Y/NiSi(010) (single adatom, clean surface, Pnma setting with b shortest); r2SCAN+rVV10 (remark: this method missed its lab check on metal adatoms; the thin slab distorts; the surface is metastable, as it has a lower form; one such structure, met by chance); atomic adsorption energy with respect to the isolated atom, once incorporated into or reconstructing the surface -6.385 eV
single W adatom on Cu(100) with Ga in a quarter of its top layer; r2SCAN+rVV10 (remark: this method missed its lab check on metal adatoms; functionals disagree on its spin; the added element's arrangement is assumed; one such structure, met by chance); atomic adsorption energy with respect to the isolated atom, once incorporated into or reconstructing the surface -4.992 eV